Simulation summary

Ag<sub>2</sub>Na<sub>4</sub>PSb in Amm2, Si atom occupying a Sb lattice site (SiSb), substituted fraction x = 1/4; r²SCAN+D3(BJ)-ATM; total magnetic moment per cell 1 μB; largest local spin magnetic moment μ<sub>spin</sub> 0.249 μB
WPd12 in Im-3, Co substituting for Pd, 1 in 24; SOGGA; mean density of states in a window of roughly ±0.4 eV centred on E<sub>F</sub> 1.111 states/eV per atom; spin polarization P close to the Fermi level -11.39 %; total magnetic moment per cell 2.804 μB; largest local spin magnetic moment μ<sub>spin</sub> 2.032 μB
In2GaNSb2 in P3m1, (11-20) surface, 6.2 Å film; DFT-r2SCAN; ionisation energy 4.79 eV
Cd<sub>3</sub>Mg<sub>3</sub>Se<sub>2</sub>Te<sub>4</sub> in P3m1, In atom occupying a Cd lattice site (InCd) (site 1 of 3), substituted fraction x = 1/9; r²SCANh (remark: doubtful); total magnetic moment per cell 0.500 μB; largest local spin magnetic moment μ<sub>spin</sub> 0.129 μB
YSr<sub>2</sub>S<sub>3</sub> in P-3m1, (11-20)-oriented surface, t<sub>film</sub> = 8.1 Å; DFT-PBEsol; surface energy per unit area 0.98 J m-2
Pd<sub>3</sub>Ta<sub>2</sub> in I4/mmm, (110)-oriented surface, t<sub>film</sub> = 7.9 Å; HSEsol; mean density of states in a window of roughly ±0.2 eV centred on E<sub>F</sub> 0.599 states/eV per atom
fluorite CeO<sub>2</sub>, neutral N interstitial (N<sub>i</sub>), 24-atom supercell, O-rich conditions; DFT-r2SCAN; ΔE<sub>f</sub> 4.99 eV
Zn<sub>2</sub>GeO<sub>4</sub> in I4<sub>1</sub>/amd; DFT-PBEsol; calculated widest DOS gap near the Fermi level E<sub>F</sub> 1.404 eV; calculated ε(lowest unoccupied) − ε(highest occupied) 1.404 eV [expt.: Zn2GeO4 (R-3): band gap = 4.68 eV]